Within ωB97X-D3(BJ), the transition state of the gas-phase ligand exchange GeH2(CH2CH3)2 + Zn(C2H5)2 → GeH(CH2CH3)3 + ZnH(C2H5) (singlet path) is found to have an interatomic distance R(Zn-H) of the incipient bond of 1.63 Å and a Zn–H Mayer bond order (forming bond) of 0.64.